Cu$_3$AlAs$_2$ [C2/m] | r²SCAN+rVV10 | ΔH$_f$ -0.17 eV atom⁻¹
NiPd4 [P-3m1] | r²SCAN | modulus of elasticity in shear 63 GPa | E 168 GPa
calcium fluosilicate [R3̄, rhombohedral] | diffusion Monte Carlo on cohesion (with LDA's fixed nodes) | DMC atomization energy per atom 5.29 eV atom⁻¹
half-Heusler LiMgBi [F$\bar{4}$3m] | r²SCAN | volume 25.8 Å³ per atom
Cs$_8$CrO$_5$(N$_3$)$_3$F [P1] | r²SCAN+rVV10 | volume 22.9 Å³ per atom
Hf2Mo2N [Pmmm] | r²SCAN | ΔH$_f$ -0.81 eV atom⁻¹
Au$_5$O(BO$_3$) [C2/c] | r²SCAN | calculated minimum direct band gap 1.15 eV
FeOsO$_4$ [I4$_1$md] | r²SCAN+U | volume 10.7 Å³ per atom
NiCoSe4 [P21/c] | r²SCAN | modulus of elasticity in shear 52 GPa | E 130 GPa
RaTl$_2$GePo$_4$ [P$\bar{4}$2$_1$c] | r²SCAN | modulus of elasticity in shear 9 GPa | E 23 GPa
LiBe$_4$In$_4$Al$_5$Si$_6$N$_{20}$ [Pc], gap: HSE06, wavelength: 589, thickness: 500 | r²SCAN with independent particles and HSE06's gap, at 589 nm | index of refraction at λ = 589 nm (if hν is below the direct bandgap) 2.14 | Δn at 589 nm (for hν < direct E$_g$) 0.044
KSiNH$_4$F$_{14}$ [P1] | r²SCAN | volume 12.9 Å³ per atom